Calculated properties

1. zinc-blende gallium arsenide (space group F-43m, #216), Ga–N complex (GaAs–NAs), charge +1, spin 1/2, about C1 symmetry, nucleus: As with 4 Ga at 2.45 to 2.47 Å, 3.83 Å from the atom with the most spin: r2SCAN on HSE06 geometries ⁷⁵As NQCC 31.1 MHz, atomic spin population (Voronoi partitioning) 0.043 electrons